{"compound": "one Rh atom on suspended single-layer 1H-MoSe2 with a vacancy cluster of one Mo plus its six nearest-neighbour Se atoms", "method": "rev-vdW-DF2 on r²SCAN+rVV10 geometries", "remark": "the same calculation in r2SCAN+rVV10 missed its lab check; includes a lasting relaxation of the sheet; the empty opening is metastable", "binding energy at the global-minimum site with respect to the free atom, positive if bound [eV]": 7.20, "energy relative to an adatom on the pristine sheet at its deepest site [eV]": -4.19}
{"compound": "single Hf atom on freestanding pristine monolayer 1H-WSe2", "method": "HSE06+rVV10 on r²SCAN+rVV10 geometries", "remark": "the same calculation in r2SCAN+rVV10 missed its lab check; a lower state that displaces an atom of the sheet isn't counted", "binding energy at the global-minimum site with respect to the free atom, positive if bound [eV]": 3.15}
{"compound": "one Pt atom on suspended graphene with a C mono-vacancy under 2% tensile biaxial strain", "method": "rev-vdW-DF2 on r²SCAN+rVV10 geometries", "remark": "the same calculation in r2SCAN+rVV10 missed its lab check", "binding energy at the global-minimum site with respect to the free atom, positive if bound [eV]": 8.02, "saddle-point energy for passing through, measured from the free-atom limit [eV]": -5.55, "energy relative to an adatom on the pristine sheet at its deepest site [eV]": -6.05, "transition-state energy for passing through the sheet, relative to an adatom on the pristine sheet [eV]": -3.58}
{"compound": "Bi adatom on free-standing single-layer 1H-MoS2 containing three empty S columns about one ring", "method": "r²SCAN+rVV10", "remark": "this method missed its lab check", "binding energy at the global-minimum site with respect to the free atom, positive if bound [eV]": 4.02, "saddle-point energy for passing through, measured from the free-atom limit [eV]": -1.80, "energy relative to bulk Bi at its deepest site [eV]": -1.48, "energy relative to bulk Bi at the transition state for passing through [eV]": 0.75, "energy relative to an adatom on the pristine sheet at its deepest site [eV]": -3.70, "transition-state energy for passing through the sheet, relative to an adatom on the pristine sheet [eV]": -1.48}
{"compound": "single Cr atom on freestanding pristine monolayer 1H-MoSe2", "method": "HSE06+rVV10 on r²SCAN+rVV10 geometries", "remark": "the same calculation in r2SCAN+rVV10 missed its lab check", "binding energy at the global-minimum site with respect to the free atom, positive if bound [eV]": 1.03, "saddle-point energy for passing through, measured from the free-atom limit [eV]": 1.32}
{"compound": "single K adatom on a free-standing h-BN monolayer containing a single N vacancy", "method": "r²SCAN+rVV10", "remark": "this method missed its lab check", "binding energy at the global-minimum site with respect to the free atom, positive if bound [eV]": 1.19, "saddle-point energy for passing through, measured from the free-atom limit [eV]": 6.48, "energy relative to bulk K at its deepest site [eV]": -0.27, "energy relative to bulk K at the transition state for passing through [eV]": 7.40, "energy relative to an adatom on the pristine sheet at its deepest site [eV]": -0.99, "transition-state energy for passing through the sheet, relative to an adatom on the pristine sheet [eV]": 6.67}
{"compound": "Mn on free-standing pristine 1L h-BN under +4% biaxial strain (tensile)", "method": "rev-vdW-DF2 on r²SCAN+rVV10 geometries", "remark": "the same calculation in r2SCAN+rVV10 missed its lab check", "binding energy at the global-minimum site with respect to the free atom, positive if bound [eV]": 0.16, "saddle-point energy for passing through, measured from the free-atom limit [eV]": 4.34}
{"compound": "one Ta atom on a free-standing 1H-MoS2 sheet with a MoS3 vacancy complex cut from the top side, three S neighbours of the missing Mo being absent", "method": "r²SCAN+rVV10", "remark": "this method missed its lab check", "binding energy at the global-minimum site with respect to the free atom, positive if bound [eV]": 9.92, "energy relative to bulk Ta at its deepest site [eV]": -1.61, "energy relative to an adatom on the pristine sheet at its deepest site [eV]": -6.80}
{"compound": "single Rh atom on free-standing 1L 1H-MoS2 with one S vacancy in the upper face at ε = +4% (biaxial tension)", "method": "rev-vdW-DF2 on r²SCAN+rVV10 geometries", "remark": "the same calculation in r2SCAN+rVV10 missed its lab check", "binding energy at the global-minimum site with respect to the free atom, positive if bound [eV]": 5.36, "saddle-point energy for passing through, measured from the free-atom limit [eV]": -2.62, "energy relative to an adatom on the pristine sheet at its deepest site [eV]": -1.80, "transition-state energy for passing through the sheet, relative to an adatom on the pristine sheet [eV]": 0.94}
{"compound": "single Al atom on unsupported pristine trigonal-prismatic (1H) monolayer WSe2 at 4% equibiaxial tensile strain", "method": "r²SCAN+rVV10", "remark": "this method missed its lab check", "binding energy at the global-minimum site with respect to the free atom, positive if bound [eV]": 1.71, "saddle-point energy for passing through, measured from the free-atom limit [eV]": -0.04, "energy relative to bulk Al at its deepest site [eV]": 2.02, "energy relative to bulk Al at the transition state for passing through [eV]": 3.69}
{"compound": "one K atom on free-standing single-layer 1T-PtSe2 with one Pt atom removed", "method": "HSE06+rVV10 on r²SCAN+rVV10 geometries", "remark": "the same calculation in r2SCAN+rVV10 missed its lab check; a much deeper state that heals the lattice may be missing", "binding energy at the global-minimum site with respect to the free atom, positive if bound [eV]": 2.97, "energy relative to an adatom on the pristine sheet at its deepest site [eV]": -1.04}
{"compound": "single Na atom adsorbed on unsupported monolayer h-BN with an O-substituted B vacancy (3 rim sites occupied by O)", "method": "r²SCAN+rVV10", "remark": "this method missed its lab check", "binding energy at the global-minimum site with respect to the free atom, positive if bound [eV]": 0.47, "saddle-point energy for passing through, measured from the free-atom limit [eV]": 2.86, "energy relative to bulk Na at its deepest site [eV]": 0.67, "energy relative to bulk Na at the transition state for passing through [eV]": 3.99, "energy relative to an adatom on the pristine sheet at its deepest site [eV]": -0.33, "transition-state energy for passing through the sheet, relative to an adatom on the pristine sheet [eV]": 3.00}
{"compound": "one Cu atom on free-standing graphene with a six-atom hole (one ring)", "method": "r²SCAN+rVV10", "remark": "this method missed its lab check", "binding energy at the global-minimum site with respect to the free atom, positive if bound [eV]": 5.12, "energy relative to bulk Cu at its deepest site [eV]": -0.99, "energy relative to an adatom on the pristine sheet at its deepest site [eV]": -4.50}
{"compound": "Cu", "space_group": "Fm-3m", "system": "Ta-Cl complex formed by replacing two Cu atoms with one Ta and one Cl, 108-site supercell, 4.96 Å apart, on lattice sites 5.05 Å apart, sharing 1 host neighbour", "method": "r2SCAN", "remark": "this method missed its lab check on indium's pairs in Cu and Ag; the interaction reaches far, so further shells and periodic images may matter", "binding energy (positive for attraction) [eV]": 0.105}
{"compound": "one Co atom on free-standing monolayer h-BN with a single B vacancy whose 3 rim atoms are replaced by O", "method": "RPBE on r²SCAN+rVV10 geometries", "remark": "the same calculation in r2SCAN+rVV10 missed its lab check", "binding energy at the global-minimum site with respect to the free atom, positive if bound [eV]": -0.02, "saddle-point energy for passing through, measured from the free-atom limit [eV]": 1.46, "energy relative to an adatom on the pristine sheet at its deepest site [eV]": 0.02, "transition-state energy for passing through the sheet, relative to an adatom on the pristine sheet [eV]": 1.47}
{"compound": "one Na atom on free-standing monolayer 1H-WSe2 with one W vacancy", "method": "rev-vdW-DF2 on r²SCAN+rVV10 geometries", "remark": "the same calculation in r2SCAN+rVV10 missed its lab check", "binding energy at the global-minimum site with respect to the free atom, positive if bound [eV]": 2.29, "saddle-point energy for passing through, measured from the free-atom limit [eV]": -1.14, "energy relative to an adatom on the pristine sheet at its deepest site [eV]": -1.77, "transition-state energy for passing through the sheet, relative to an adatom on the pristine sheet [eV]": -0.61}
{"compound": "Na single atom on free-standing 1H-phase MoS2 monolayer with one Re dopant occupying one Mo site", "method": "HSE06+rVV10 on r²SCAN+rVV10 geometries", "remark": "the same calculation in r2SCAN+rVV10 missed its lab check", "binding energy at the global-minimum site with respect to the free atom, positive if bound [eV]": 1.74, "saddle-point energy for passing through, measured from the free-atom limit [eV]": 5.31, "energy relative to an adatom on the pristine sheet at its deepest site [eV]": -0.28, "transition-state energy for passing through the sheet, relative to an adatom on the pristine sheet [eV]": 6.78}
{"compound": "one W atom on free-standing monolayer h-BN with a 21.8° tilt boundary of pentagons and heptagons, with N-N bonds", "method": "r²SCAN+rVV10", "remark": "this method missed its lab check", "binding energy at the global-minimum site with respect to the free atom, positive if bound [eV]": 3.06, "energy relative to bulk W at its deepest site [eV]": 5.30, "energy relative to an adatom on the pristine sheet at its deepest site [eV]": -2.72}
{"compound": "one Sn atom on a free-standing 1H-WSe2 sheet with a WSe3 vacancy complex cut from the top side, three Se neighbours of the missing W being absent", "method": "HSE06+rVV10 on r²SCAN+rVV10 geometries", "remark": "the same calculation in r2SCAN+rVV10 missed its lab check", "binding energy at the global-minimum site with respect to the free atom, positive if bound [eV]": 3.47, "saddle-point energy for passing through, measured from the free-atom limit [eV]": -2.87, "energy relative to an adatom on the pristine sheet at its deepest site [eV]": -2.48, "transition-state energy for passing through the sheet, relative to an adatom on the pristine sheet [eV]": -1.89}
{"compound": "one Cs atom on free-standing monolayer 1H-WS2 with two S vacancies, one in each face and as close as they can be", "method": "rev-vdW-DF2 on r²SCAN+rVV10 geometries", "remark": "the same calculation in r2SCAN+rVV10 missed its lab check", "binding energy at the global-minimum site with respect to the free atom, positive if bound [eV]": 2.58, "saddle-point energy for passing through, measured from the free-atom limit [eV]": 7.83, "energy relative to an adatom on the pristine sheet at its deepest site [eV]": -1.20, "transition-state energy for passing through the sheet, relative to an adatom on the pristine sheet [eV]": 9.22}
{"compound": "Ir adatom on free-standing single-layer 1H-MoS2 containing three empty S columns about one ring", "method": "HSE06+rVV10 on r²SCAN+rVV10 geometries", "remark": "the same calculation in r2SCAN+rVV10 missed its lab check", "binding energy at the global-minimum site with respect to the free atom, positive if bound [eV]": 6.73, "energy relative to an adatom on the pristine sheet at its deepest site [eV]": -3.70}
{"compound": "single Co atom on freestanding graphene with a double vacancy", "method": "HSE06+rVV10 on r²SCAN+rVV10 geometries", "remark": "the same calculation in r2SCAN+rVV10 missed its lab check", "binding energy at the global-minimum site with respect to the free atom, positive if bound [eV]": 5.44, "saddle-point energy for passing through, measured from the free-atom limit [eV]": -5.24, "energy relative to an adatom on the pristine sheet at its deepest site [eV]": -5.17, "transition-state energy for passing through the sheet, relative to an adatom on the pristine sheet [eV]": -4.97}
{"compound": "one Ir atom on free-standing monolayer 1T-PtS2 with one S vacancy in the upper face", "method": "r²SCAN+rVV10", "remark": "this method missed its lab check", "binding energy at the global-minimum site with respect to the free atom, positive if bound [eV]": 5.49, "saddle-point energy for passing through, measured from the free-atom limit [eV]": -3.15, "energy relative to bulk Ir at its deepest site [eV]": 2.10, "energy relative to bulk Ir at the transition state for passing through [eV]": 4.43, "energy relative to an adatom on the pristine sheet at its deepest site [eV]": -1.93, "transition-state energy for passing through the sheet, relative to an adatom on the pristine sheet [eV]": 0.41}
{"compound": "one Re atom on free-standing graphene with a four-atom hole (one C and its three neighbours)", "method": "rev-vdW-DF2 on r²SCAN+rVV10 geometries", "remark": "the same calculation in r2SCAN+rVV10 missed its lab check; a second code binds it more weakly", "binding energy at the global-minimum site with respect to the free atom, positive if bound [eV]": 5.96}
{"compound": "one Cu atom on suspended single-layer 1H-WS2 with two vertically aligned S vacancies, one per face", "method": "r²SCAN+rVV10", "remark": "this method missed its lab check", "binding energy at the global-minimum site with respect to the free atom, positive if bound [eV]": 2.93, "saddle-point energy for passing through, measured from the free-atom limit [eV]": 0.50, "energy relative to bulk Cu at its deepest site [eV]": 1.21, "energy relative to bulk Cu at the transition state for passing through [eV]": 4.64, "energy relative to an adatom on the pristine sheet at its deepest site [eV]": -1.48, "transition-state energy for passing through the sheet, relative to an adatom on the pristine sheet [eV]": 1.95}
{"compound": "one Ni atom on free-standing monolayer 1H-MoS2 with a 21.8° tilt boundary of pentagons and heptagons, with Mo-Mo bonds", "method": "HSE06+rVV10 on r²SCAN+rVV10 geometries", "remark": "the same calculation in r2SCAN+rVV10 missed its lab check", "binding energy at the global-minimum site with respect to the free atom, positive if bound [eV]": 4.07, "saddle-point energy for passing through, measured from the free-atom limit [eV]": -3.26, "energy relative to an adatom on the pristine sheet at its deepest site [eV]": -1.77, "transition-state energy for passing through the sheet, relative to an adatom on the pristine sheet [eV]": -0.95}
{"compound": "one Zn atom on free-standing graphene with a six-atom hole (one ring) whose 6 rim atoms are replaced by N", "method": "r²SCAN+rVV10", "remark": "this method missed its lab check", "binding energy at the global-minimum site with respect to the free atom, positive if bound [eV]": 1.75, "energy relative to bulk Zn at its deepest site [eV]": -0.06, "energy relative to an adatom on the pristine sheet at its deepest site [eV]": -1.60}
{"compound": "one Na atom on a free-standing trigonal-prismatic (1H) MoSe2 monolayer missing one Se atom from its upper face", "method": "RPBE on r²SCAN+rVV10 geometries", "remark": "the same calculation in r2SCAN+rVV10 missed its lab check", "binding energy at the global-minimum site with respect to the free atom, positive if bound [eV]": 1.78, "saddle-point energy for passing through, measured from the free-atom limit [eV]": 3.94, "energy relative to an adatom on the pristine sheet at its deepest site [eV]": -1.23, "transition-state energy for passing through the sheet, relative to an adatom on the pristine sheet [eV]": 4.48}
{"compound": "Rh", "space_group": "Fm-3m", "system": "Al-Al pair (Al on Rh's site), 108-site supercell, 3.80 Å apart, on lattice sites 3.81 Å apart, sharing 4 host neighbours", "method": "RPBE on rescaled r²SCAN geometries", "remark": "the same calculation in r2SCAN missed its lab check on indium's pairs in Cu and Ag", "binding energy (positive for attraction) [eV]": -0.087}
{"compound": "one Mo atom on free-standing monolayer 1H-MoS2 with Nb in place of one Mo", "method": "RPBE on r²SCAN+rVV10 geometries", "remark": "the same calculation in r2SCAN+rVV10 missed its lab check; a lower state that displaces an atom of the sheet isn't counted", "binding energy at the global-minimum site with respect to the free atom, positive if bound [eV]": 2.28, "energy relative to an adatom on the pristine sheet at its deepest site [eV]": -1.46}
{"compound": "one Sr atom on suspended single-layer 1T-SnS2 with a closest-spaced pair of V_S, one per face", "method": "rev-vdW-DF2 on r²SCAN+rVV10 geometries", "remark": "the same calculation in r2SCAN+rVV10 missed its lab check", "binding energy at the global-minimum site with respect to the free atom, positive if bound [eV]": 4.77, "energy relative to an adatom on the pristine sheet at its deepest site [eV]": -1.04}
{"compound": "Cd adatom on a free-standing h-BN monolayer with a 21.8° 5-7 grain boundary with B-B bonds", "method": "rev-vdW-DF2 on r²SCAN+rVV10 geometries", "remark": "the same calculation in r2SCAN+rVV10 missed its lab check", "binding energy at the global-minimum site with respect to the free atom, positive if bound [eV]": 0.16, "saddle-point energy for passing through, measured from the free-atom limit [eV]": 7.36, "energy relative to an adatom on the pristine sheet at its deepest site [eV]": -0.03, "transition-state energy for passing through the sheet, relative to an adatom on the pristine sheet [eV]": 7.49}